α-cristobalite SiO2 (101) with a trimethylsiloxy grafting density of 2.4 nm⁻² and a surface OH density of 2.4 nm⁻², Si atom (in Cl2Si; bonded to 2 Cl, and to C and Si of the surface) of reacted SiCl2 (turned into CH3Cl2Si (with CH3 from the slab, on Si)), at a coverage of 0.61/nm²; r2SCAN+rVV10 (remark: one of several forms of this termination; other products may be lower); shortest Si–Cl bond length 2.07 angstrom; longest Si–Cl bond length 2.08 angstrom; Si(adsorbate)-C(surface) bond distance 1.86 angstrom; silicon–silicon bond length to the surface 2.37 angstrom; vertical distance above the highest heavy atom of the adsorbate-free surface -0.9 angstrom
AlN(10-10) with 1 ML of NH2 on Al and 1 ML of H on N (1 ML = one per top-layer atom of that element), Si atom (bonded to 4 Cl, and to 2 N of the surface) of intact adsorbed SiCl4, at a coverage of 1.08/nm²; r2SCAN+rVV10; shortest Si–Cl bond length 2.15 angstrom; longest Si–Cl bond length 2.26 angstrom; shortest adsorbate–surface Si–N distance 1.96 angstrom; maximum Si–N bond distance to the substrate 1.98 angstrom; vertical distance above the highest heavy atom of the adsorbate-free surface 1.4 angstrom